Crystal; System; Theory; Remark; Result
H-transfer step AlH3(N(CH3)3)* → AlH2(N(CH3)3)* + H* on Rh(111) carrying 6.0 preadsorbed Cl per nm²; cell cross-section 1.01 nm^2; harmonic transition-state theory on optB88-vdW//rev-vdW-DF2; "the same calculation in rev-vdW-DF2 missed its lab check on clean surfaces' barriers; an adsorbed state may be short-lived; it may split as it lands; the saddle has no imaginary mode on a rigid slab; the saddle is mainly another motion than the bond's breaking; may be too fast, as any rise to the separated fragments isn't counted"; "200 °C forward rate constant, log10(k/s⁻¹) 12.1; 300 °C forward rate constant, log10(k/s⁻¹) 12.2; 400 °C forward rate constant, log10(k/s⁻¹) 12.2"
the reaction N2O* → NO* + N* on Mo(110) precovered with 2.3 (Cp) per nm²; 1.75 nm² cell; harmonic transition-state theory on RPBE//rev-vdW-DF2; "an adsorbed state may be short-lived; it may split as it lands"; "200 °C forward rate constant, log10(k/s⁻¹) 8.4; 300 °C forward rate constant, log10(k/s⁻¹) 9.2; 400 °C forward rate constant, log10(k/s⁻¹) 9.8"
reaction Ru(CO)4* → Ru(CO)3* + CO* on Ru/Si-terminated CsCl-type RuSi(110) precovered with 5.1 Cl per nm²; cell cross-section 0.97 nm^2; harmonic transition-state theory on r2SCAN+rVV10//rev-vdW-DF2; "the same calculation in rev-vdW-DF2 missed its lab check on clean surfaces' barriers; the layer rearranges into a higher form than its reference, and a lower one may exist; the barrier may be too high, as the path starts above the reactants' lowest state; the saddle has no imaginary mode on a rigid slab; may be too fast, as any rise to the separated fragments isn't counted"; "200 °C forward rate constant, log10(k/s⁻¹) 3.8; 300 °C forward rate constant, log10(k/s⁻¹) 5.2; 400 °C forward rate constant, log10(k/s⁻¹) 6.3"
surface reaction SiH3N(CH3)2(ads) → SiH2N(CH3)2(ads) + H(ads) on Co/Si-terminated CoSi(100) initially covered with CO at 3.4 per nm²; cell cross-section 1.17 nm^2; harmonic transition-state theory on RPBE//rev-vdW-DF2; "an adsorbed state may be short-lived; it may split as it lands; may be too fast, as any rise to the separated fragments isn't counted"; "200 °C forward rate constant, log10(k/s⁻¹) 12.4; 300 °C forward rate constant, log10(k/s⁻¹) 12.6; 400 °C forward rate constant, log10(k/s⁻¹) 12.7"
CH3CHCHC* → CH3CCHC* + H* on Al/Ru-terminated RuAl(110); -; harmonic transition-state theory on RPBE//rev-vdW-DF2; -; "200 °C forward rate constant, log10(k/s⁻¹) 5.4; 300 °C forward rate constant, log10(k/s⁻¹) 6.6; 400 °C forward rate constant, log10(k/s⁻¹) 7.4; log10 kb (s⁻¹ per site, unit coverages) at 300 °C 7.6"
reaction Ni(iPr-dad)* → Ni(CH3CH(CH3)NCHCHNC(CH3)CH3)* + H* on Al-terminated Ni2Al3(10-11); iPr-dad: 1,4-diisopropyl-1,4-diazabutadiene; harmonic transition-state theory on RPBE//rev-vdW-DF2; -; "200 °C forward rate constant, log10(k/s⁻¹) 4.7; 300 °C forward rate constant, log10(k/s⁻¹) 6.2; 400 °C forward rate constant, log10(k/s⁻¹) 7.2; log10 kb (s⁻¹ per site, unit coverages) at 300 °C 8.6"
step RuCl4* + Al* → RuCl3* + AlCl* on Ru(0001) with a preadsorbed Al coverage of 13.8 nm⁻²; cell cross-section 1.02 nm^2; harmonic transition-state theory on rev-vdW-DF2; "this method missed its lab check on clean surfaces' barriers; the surface itself rearranges; the barrier may be too low, as DFT didn't follow the whole path; may be too fast, as any rise to the separated fragments isn't counted"; "log10 of the forward reaction rate per site in s⁻¹ at unit coverages and 200 °C 4.8; log10 of the forward reaction rate per site in s⁻¹ at unit coverages and 300 °C 6.3; log10 of the forward reaction rate per site in s⁻¹ at unit coverages and 400 °C 7.4"
SiH3SiH2* dissociation to SiH3* and SiH2* on the Si-terminated Mo3Si(110) surface at a precoverage of 4.4 Cl nm⁻²; cell cross-section 1.35 nm^2; harmonic transition-state theory on RPBE//rev-vdW-DF2; "the layer rearranges into a higher form than its reference, and a lower one may exist; an adsorbate has partly split; an adsorbed state may be short-lived"; "200 °C forward rate constant, log10(k/s⁻¹) 9.3; 300 °C forward rate constant, log10(k/s⁻¹) 9.9; 400 °C forward rate constant, log10(k/s⁻¹) 10.4"
reaction AlH(CH3)2* → AlH(CH3)* + CH3* on Al-terminated θ-CuAl2(001) precovered with 3.8 (Cp) per nm²; cell cross-section 1.83 nm^2; harmonic transition-state theory on optB88-vdW//rev-vdW-DF2; "the same calculation in rev-vdW-DF2 missed its lab check on clean surfaces' barriers; the surface itself rearranges; an adsorbed state may be short-lived; the barrier may be far too high, as the path may not begin at the reactant's lowest pose; the saddle has no imaginary mode on a rigid slab; the layer rearranges into a higher form than its reference, and a lower one may exist; the search may have missed a lower arrangement of the layer"; "200 °C forward rate constant, log10(k/s⁻¹) -3.3; 300 °C forward rate constant, log10(k/s⁻¹) -0.9; 400 °C forward rate constant, log10(k/s⁻¹) 0.7; log10 kb (s⁻¹ per site, unit coverages) at 300 °C 10.9"
reaction Ir(cod)(Cp)* → Ir(cyclo[CCHCHCHCH])(cod)* + H* on Ir(111) precovered with 5.6 CO per nm²; 1.61 nm² cell, cod: 1,5-cyclooctadiene; harmonic transition-state theory on r2SCAN+rVV10//rev-vdW-DF2; "the same calculation in rev-vdW-DF2 missed its lab check on clean surfaces' barriers; the barrier may be too low, as DFT didn't follow the whole path; may be too fast, as any rise to the separated fragments isn't counted"; "200 °C forward rate constant, log10(k/s⁻¹) 13.0; 300 °C forward rate constant, log10(k/s⁻¹) 13.1; 400 °C forward rate constant, log10(k/s⁻¹) 13.1"
Al–F bond scission on Al-terminated NiAl(100) (*Al(N(CH3)2)F2 → *Al(N(CH3)2)F + *F); -; harmonic transition-state theory on RPBE//rev-vdW-DF2; -; "200 °C forward rate constant, log10(k/s⁻¹) 8.6; 300 °C forward rate constant, log10(k/s⁻¹) 9.4; 400 °C forward rate constant, log10(k/s⁻¹) 9.9; log10 kb (s⁻¹ per site, unit coverages) at 300 °C 7.9; log10 of the reactive sticking probability at 300 °C 0.0"
COOH* → CO* + OH* on Hf/N-terminated HfN(100); -; harmonic transition-state theory on r2SCAN+rVV10//rev-vdW-DF2; the same calculation in rev-vdW-DF2 missed its lab check on barriers; "200 °C forward rate constant, log10(k/s⁻¹) 8.6; 300 °C forward rate constant, log10(k/s⁻¹) 9.3; 400 °C forward rate constant, log10(k/s⁻¹) 9.8; log10 kb (s⁻¹ per site, unit coverages) at 300 °C 0.3"
CHCCHCC* → CCCHCC* + H* on Al-precovered Al/Co-terminated CoAl(110) (14.3 Al/nm²); cell cross-section 0.91 nm^2; harmonic transition-state theory on RPBE//rev-vdW-DF2; the surface itself rearranges; "200 °C forward rate constant, log10(k/s⁻¹) -3.4; 300 °C forward rate constant, log10(k/s⁻¹) -0.4; 400 °C forward rate constant, log10(k/s⁻¹) 1.8; log10 kb (s⁻¹ per site, unit coverages) at 300 °C -3.4"
the reaction CH3CH(CH3)NCH* → CH3C(CH3)NCH* + H* on Ni/Si-terminated NiSi(010) (axes b < a < c); -; harmonic transition-state theory on optB88-vdW//rev-vdW-DF2; the same calculation in rev-vdW-DF2 missed its lab check on barriers; "200 °C forward rate constant, log10(k/s⁻¹) 7.5; 300 °C forward rate constant, log10(k/s⁻¹) 8.3; 400 °C forward rate constant, log10(k/s⁻¹) 8.9; log10 kb (s⁻¹ per site, unit coverages) at 300 °C 9.3"
surface decomposition of MoCl2* to MoCl* + Cl* on the Si termination of Mo5Si3(110); -; harmonic transition-state theory on r2SCAN+rVV10//rev-vdW-DF2; "the same calculation in rev-vdW-DF2 missed its lab check on barriers; the barrier may be too low, as DFT didn't follow the whole path"; "200 °C forward rate constant, log10(k/s⁻¹) -1.1; 300 °C forward rate constant, log10(k/s⁻¹) 1.5; 400 °C forward rate constant, log10(k/s⁻¹) 3.3; log10 kb (s⁻¹ per site, unit coverages) at 300 °C 3.3"
dissociation of adsorbed CH3C(CH3)NCCH2 into adsorbed CH3CCH3 and CH2CN on Al/Cu-terminated η2-CuAl(001) (axis setting b < c < a); -; harmonic transition-state theory on r2SCAN+rVV10//rev-vdW-DF2; the same calculation in rev-vdW-DF2 missed its lab check on barriers; "200 °C forward rate constant, log10(k/s⁻¹) 2.8; 300 °C forward rate constant, log10(k/s⁻¹) 4.5; 400 °C forward rate constant, log10(k/s⁻¹) 5.8; log10 kb (s⁻¹ per site, unit coverages) at 300 °C 2.5"
reaction H2* → 2 H* on Ni-terminated δ-Ni2Si(100) (axes b < a < c) precovered with 11.5 H per nm²; cell cross-section 1.05 nm^2; harmonic transition-state theory on r2SCAN+rVV10//rev-vdW-DF2; the same calculation in rev-vdW-DF2 missed its lab check on clean surfaces' barriers; "200 °C forward rate constant, log10(k/s⁻¹) 8.2; 300 °C forward rate constant, log10(k/s⁻¹) 9.1; 400 °C forward rate constant, log10(k/s⁻¹) 9.7; log10 kb (s⁻¹ per site, unit coverages) at 300 °C 13.0; log10(sr) at 300 °C, with sr the reactive sticking coefficient without blocking by the layer -2.5"
Si2H6* → SiH3SiH2* + H* on Cl-precovered, Si-terminated tetragonal MoSi2(112) (4.8 Cl/nm²); cell cross-section 1.24 nm^2; harmonic transition-state theory on rev-vdW-DF2; "this method missed its lab check on clean surfaces' barriers; the surface itself rearranges; the layer rearranges into a higher form than its reference, and a lower one may exist; only an estimate, as no saddle converged"; "200 °C forward rate constant, log10(k/s⁻¹) 8.5; 300 °C forward rate constant, log10(k/s⁻¹) 9.1; 400 °C forward rate constant, log10(k/s⁻¹) 9.4; log10 kb (s⁻¹ per site, unit coverages) at 300 °C 5.7"
reaction TiCp2* + H* → Ti(Cp)* + CpH* on Si-terminated TiSi(210) (axes b < c < a); -; harmonic transition-state theory on rev-vdW-DF2; "this method missed its lab check on barriers; the surface itself rearranges; the path may rise further; a lower minimum lies just before the saddle; only an estimate, as no saddle converged"; "log10 of the forward reaction rate per site in s⁻¹ at unit coverages and 200 °C -3.4; log10 of the forward reaction rate per site in s⁻¹ at unit coverages and 300 °C -0.5; log10 of the forward reaction rate per site in s⁻¹ at unit coverages and 400 °C 1.5"
Zr(C2H5)Br3* + H* → ZrBr3* + C2H6* on Al-terminated D0₂₃-ZrAl3(110); -; harmonic transition-state theory on rev-vdW-DF2; this method missed its lab check on barriers; "log10 of the forward reaction rate per site in s⁻¹ at unit coverages and 200 °C 4.8; log10 of the forward reaction rate per site in s⁻¹ at unit coverages and 300 °C 6.4; log10 of the forward reaction rate per site in s⁻¹ at unit coverages and 400 °C 7.5; log10 kb (s⁻¹ per site, unit coverages) at 300 °C 6.4"
reaction ScCp2Cl* → Sc(cyclo[CCHCHCHCH])CpCl* + H* on Sc/Si-terminated ScSi(010) (axes c < a < b); -; harmonic transition-state theory on optB88-vdW//rev-vdW-DF2; the same calculation in rev-vdW-DF2 missed its lab check on barriers; "200 °C forward rate constant, log10(k/s⁻¹) 7.7; 300 °C forward rate constant, log10(k/s⁻¹) 8.6; 400 °C forward rate constant, log10(k/s⁻¹) 9.3; log10 kb (s⁻¹ per site, unit coverages) at 300 °C 2.6; log10 of the reactive sticking probability at 300 °C 0.0"
the reaction CH2CHCH* → CH2CH* + CH* on N/Ti-terminated TiN(100); -; harmonic transition-state theory on optB88-vdW//rev-vdW-DF2; the same calculation in rev-vdW-DF2 missed its lab check on barriers; "200 °C forward rate constant, log10(k/s⁻¹) -6.1; 300 °C forward rate constant, log10(k/s⁻¹) -2.8; 400 °C forward rate constant, log10(k/s⁻¹) -0.5; log10 kb (s⁻¹ per site, unit coverages) at 300 °C 7.0"
Si3H8* → SiH3SiH2SiH2* + H* on Si-terminated C54-TiSi2(111) with preadsorbed CH3CH(CH3)O at 4.4 nm⁻²; cell cross-section 1.36 nm^2; harmonic transition-state theory on optB88-vdW//rev-vdW-DF2; "the same calculation in rev-vdW-DF2 missed its lab check on clean surfaces' barriers; the surface itself rearranges; the layer rearranges into a lower form than its reference; an adsorbed state may be short-lived; it may split as it lands; the layer has a lower arrangement that the search missed; the saddle has no imaginary mode on a rigid slab; counts from the reactant's rearranged layer; the top may be too high, as its layer is in a higher form than the reactant's; the search may have missed a lower arrangement of the layer; the barrier may be too low, as DFT didn't follow the whole path"; "200 °C forward rate constant, log10(k/s⁻¹) -14.1; 300 °C forward rate constant, log10(k/s⁻¹) -10.1; 400 °C forward rate constant, log10(k/s⁻¹) -7.3"
HI* dissociation to H* + I* on I-precovered (6.5 nm⁻²) Si-terminated TaSi2(10-12); cell cross-section 1.53 nm^2; harmonic transition-state theory on r2SCAN+rVV10//rev-vdW-DF2; "the same calculation in rev-vdW-DF2 missed its lab check on clean surfaces' barriers; the surface itself rearranges; an adsorbed state may be short-lived; the barrier may be too high, as the path starts above the reactants' lowest state; the layer rearranges into a higher form than its reference, and a lower one may exist; the search may have missed a lower arrangement of the layer"; "200 °C forward rate constant, log10(k/s⁻¹) -1.0; 300 °C forward rate constant, log10(k/s⁻¹) 1.3; 400 °C forward rate constant, log10(k/s⁻¹) 2.9"
reaction Co(tmeda)Cl2* → Co(tmeda)Cl* + Cl* on Si-terminated CoSi2(111) precovered with 8.1 Cl per nm²; 1.49 nm² cell, tmeda: tetramethylethylenediamine; harmonic transition-state theory on r2SCAN+rVV10//rev-vdW-DF2; "the same calculation in rev-vdW-DF2 missed its lab check on clean surfaces' barriers; the surface itself rearranges; the barrier may be far too high, as the path may not begin at the reactant's lowest pose; only an estimate, as no saddle converged; may be too fast, as any rise to the separated fragments isn't counted"; "200 °C forward rate constant, log10(k/s⁻¹) -10.1; 300 °C forward rate constant, log10(k/s⁻¹) -6.2; 400 °C forward rate constant, log10(k/s⁻¹) -3.4"
Al(CH3)2F* → Al(CH3)2* + F* on Pt(111); -; harmonic transition-state theory on optB88-vdW//rev-vdW-DF2; "the same calculation in rev-vdW-DF2 missed its lab check on barriers; a bond is so stretched that an adsorbate may be little more than its pieces; the barrier may be far too high, as the path may not begin at the reactant's lowest pose; a reactant or product has no intact minimum"; "200 °C forward rate constant, log10(k/s⁻¹) -4.1; 300 °C forward rate constant, log10(k/s⁻¹) -1.1; 400 °C forward rate constant, log10(k/s⁻¹) 1.0"